Computed values

crystal, symmetry, method, remark, relative energy vs. the C2/m ordering with 56% heteroatomic pairs [meV per atom]
Ga3PAs2, C2/c, optB88-vdW, doubtful: it includes the strain energy of another functional's geometry, -1.185